DFT results

Cu at the Σ3 (112)[1-10] symmetric tilt grain boundary in bcc Ta (substituting on the most compressed Ta site, one solute atom per 0.80 nm²) was studied in DFT (r2SCAN) (remark: this method missed its lab check), where its segregation energy relative to a substitutional site in bulk Ta (negative = favorable segregation) equals -0.07 eV.